DFT results

| formula | space group | functional | remark | result |
|---|---|---|---|---|
| Sr3Fe2RuO9 | #164 | r²SCAN+U | has imaginary modes | most imaginary phonon frequency -99 cm-1 |
| BiGa2RuO8 | #65 | DFT-r2SCAN | - | rms displacement along one axis at 0 K (Bi) 0.027 Å; rms displacement along one axis at 0 K (Ga) 0.037 Å; rms displacement along one axis at 0 K (Ru) 0.028 Å; rms displacement along one axis at 0 K (O) 0.054 Å |